Computed values

| Formula | System | Theory | Result |
|---|---|---|---|
| the third intermediate in the aqueous cleavage of the Si-N bond of SiF3-NHCH3 (a cluster model of SiCN) by HF2⁻ | 3 further explicit waters, etchant at 1 mol/L, associative path; at this point: adduct | ωB97M-V/SMD//B3LYP-D4 | Si-N Wiberg bond order (bond to the leaving group) 0.43; q$_{IAO}$(central Si) 1.99 e; intrinsic atomic orbital (IAO) charge of the departing nitrogen -0.61 e |
| the first transition state in the aqueous cleavage of the Si-N bond of Si(NH2)(OH)2-NH2 (a cluster model of silicon nitride) by H3PO4 with H3O⁺ | 3 further explicit waters, etchant at 1 mol/L, its parts already together, associative path; at this point: Si-O forms | ωB97M-V/SMD//B3LYP-D4 | Si-N Wiberg bond order (bond to the leaving group) 0.57; q$_{IAO}$(central Si) 1.89 e; intrinsic atomic orbital (IAO) charge of the departing nitrogen -0.80 e; Wiberg bond order of the Si–O bond being formed 0.12 |